First-principles data

[r2SCAN+rVV10] adsorbed HCl on unpassivated Ge(100) with a p(2×2) buckled-dimer reconstruction, coverage 0.78 per nm², intact (remark: at best metastable, as a reacted form is lower in r2SCAN+rVV10): surface preparation energy (distortion to the adsorption geometry) = 0.08 eV, E_def(adsorbate) = 0.08 eV, interaction energy of the deformed adsorbate and surface = -0.57 eV, nonlocal dispersion contribution to the adsorption energy = -0.12 eV, ΔZPVE upon adsorption = 0.02 eV, highest adsorbate harmonic frequency = 1929 cm⁻¹
[r2SCAN+rVV10] NMe3 adsorbed on amorphous SiO2 with 4.1 Si-CH3 per nm², coverage 0.69 per nm², intact (remark: one small patch, and a learned potential made the glass): surface preparation energy (distortion to the adsorption geometry) = 0.03 eV, E_def(adsorbate) = 0.00 eV, interaction energy of the deformed adsorbate and surface = -0.55 eV, nonlocal dispersion contribution to the adsorption energy = -0.34 eV
[r2SCAN+rVV10] AlMe2(OiPr) adsorbed on Si(100)-(2×1), with one H on each dimer atom, coverage 0.85 per nm², intact (remark: at best metastable, as a reacted form is lower in r2SCAN+rVV10): surface preparation energy (distortion to the adsorption geometry) = 0.02 eV, E_def(adsorbate) = 0.05 eV, interaction energy of the deformed adsorbate and surface = -0.62 eV, nonlocal dispersion contribution to the adsorption energy = -0.37 eV
[r2SCAN+rVV10] Zr(NMe2)4 adsorbed on bare Cu(111), coverage 0.67 per nm², intact: surface preparation energy (distortion to the adsorption geometry) = 0.36 eV, E_def(adsorbate) = 0.87 eV, interaction energy of the deformed adsorbate and surface = -3.34 eV, nonlocal dispersion contribution to the adsorption energy = -1.14 eV
[r2SCAN+rVV10] HBr on the (0001) face of hydroxylated hexagonal La2O3 with 10.0 OH/nm², coverage 0.83 per nm², intact (remark: one of several forms of this termination; the surface is metastable, as it has a lower form; at best metastable, as a reacted form is lower in r2SCAN+rVV10): surface preparation energy (distortion to the adsorption geometry) = 0.03 eV, E_def(adsorbate) = 0.00 eV, interaction energy of the deformed adsorbate and surface = -0.37 eV, nonlocal dispersion contribution to the adsorption energy = -0.18 eV, ΔZPVE upon adsorption = 0.04 eV, highest adsorbate harmonic frequency = 2560 cm⁻¹
[r2SCAN+rVV10] HBr on O-terminated TiN(111), with a full O layer occupying the next N layer's sites, coverage 1.08 per nm², intact (remark: an idealized termination): surface preparation energy (distortion to the adsorption geometry) = 0.01 eV, E_def(adsorbate) = 0.00 eV, interaction energy of the deformed adsorbate and surface = -0.21 eV, nonlocal dispersion contribution to the adsorption energy = -0.12 eV, ΔZPVE upon adsorption = 0.03 eV, highest adsorbate harmonic frequency = 2516 cm⁻¹
[r2SCAN+rVV10] EtSH adsorbed on Ru(0001), with a quarter layer of O in hcp hollows (2×2), coverage 0.99 per nm², intact: surface preparation energy (distortion to the adsorption geometry) = 0.06 eV, E_def(adsorbate) = 0.05 eV, interaction energy of the deformed adsorbate and surface = -1.82 eV, nonlocal dispersion contribution to the adsorption energy = -0.43 eV
[r2SCAN+rVV10] PH3 on NH2/NH-covered amorphous Si3N4 (4.3 and 4.3 per nm², respectively), coverage 0.86 per nm², intact (remark: one small patch, and a learned potential made the glass; the surface is metastable, as it has a lower form): surface preparation energy (distortion to the adsorption geometry) = 0.01 eV, E_def(adsorbate) = 0.00 eV, interaction energy of the deformed adsorbate and surface = -0.35 eV, nonlocal dispersion contribution to the adsorption energy = -0.18 eV, ΔZPVE upon adsorption = 0.05 eV, highest adsorbate harmonic frequency = 2414 cm⁻¹
[r2SCAN+rVV10] GaI3 adsorbed on the hydroxylated (0001) surface of α-Al2O3, with 15.3 bridging OH groups per nm², coverage 0.73 per nm², intact: surface preparation energy (distortion to the adsorption geometry) = 0.89 eV, E_def(adsorbate) = 0.85 eV, interaction energy of the deformed adsorbate and surface = -3.52 eV, nonlocal dispersion contribution to the adsorption energy = -0.53 eV, ΔZPVE upon adsorption = 0.02 eV, highest adsorbate harmonic frequency = 235 cm⁻¹
[r2SCAN+rVV10] HF adsorbed on fluorinated monoclinic HfO2(-111), with 18.3 F per nm², coverage 0.76 per nm², intact (remark: the surface is metastable, as it has a lower form; a bond of the surface opens): surface preparation energy (distortion to the adsorption geometry) = 0.55 eV, E_def(adsorbate) = 0.17 eV, interaction energy of the deformed adsorbate and surface = -1.54 eV, nonlocal dispersion contribution to the adsorption energy = -0.13 eV, ΔZPVE upon adsorption = 0.08 eV, highest adsorbate harmonic frequency = 2533 cm⁻¹
[r2SCAN+rVV10] AlMe2Cl adsorbed on bare monoclinic ZrO2(-111), coverage 0.75 per nm², intact: surface preparation energy (distortion to the adsorption geometry) = 0.75 eV, E_def(adsorbate) = 0.89 eV, interaction energy of the deformed adsorbate and surface = -4.48 eV, nonlocal dispersion contribution to the adsorption energy = -0.41 eV
[r2SCAN+rVV10] atomic fluorine on the cobalt (0001) surface with all fcc hollow sites occupied by hydrogen, coverage 1.19 per nm² (remark: at best metastable, as a reacted form is lower in r2SCAN+rVV10): surface preparation energy (distortion to the adsorption geometry) = 0.86 eV, interaction energy of the deformed adsorbate and surface = -4.19 eV, nonlocal dispersion contribution to the adsorption energy = -0.10 eV, ΔZPVE upon adsorption = 0.05 eV, highest adsorbate harmonic frequency = 404 cm⁻¹
[r2SCAN+rVV10] SiH3(NMe2) adsorbed on Mo(110), with half a layer of O in threefold hollows (2×1), coverage 0.89 per nm², intact (remark: at best metastable, as a reacted form is lower in r2SCAN+rVV10): surface preparation energy (distortion to the adsorption geometry) = 0.09 eV, E_def(adsorbate) = 0.24 eV, interaction energy of the deformed adsorbate and surface = -1.34 eV, nonlocal dispersion contribution to the adsorption energy = -0.43 eV
[r2SCAN+rVV10] HfCp(NMe2)3 adsorbed on bare anatase TiO2(101), coverage 0.52 per nm², intact (remark: the gap nearly closes, so it's sensitive to the cell and method): surface preparation energy (distortion to the adsorption geometry) = 1.04 eV, E_def(adsorbate) = 1.74 eV, interaction energy of the deformed adsorbate and surface = -4.37 eV, nonlocal dispersion contribution to the adsorption energy = -0.91 eV
[r2SCAN+rVV10] In(acac)3 adsorbed on bare bixbyite In2O3(111), coverage 0.56 per nm², intact (remark: partly dissociated, with a bond stretched by over 18%): surface preparation energy (distortion to the adsorption geometry) = 0.58 eV, E_def(adsorbate) = 2.30 eV, interaction energy of the deformed adsorbate and surface = -6.18 eV, nonlocal dispersion contribution to the adsorption energy = -1.31 eV
[r2SCAN+rVV10] pyridine adsorbed on bare NiSi(010), in the setting Pnma, whose b is the shortest axis, coverage 0.89 per nm², intact (remark: the thin slab distorts; the surface is metastable, as it has a lower form): surface preparation energy (distortion to the adsorption geometry) = 0.51 eV, E_def(adsorbate) = 2.77 eV, interaction energy of the deformed adsorbate and surface = -5.52 eV, nonlocal dispersion contribution to the adsorption energy = -0.56 eV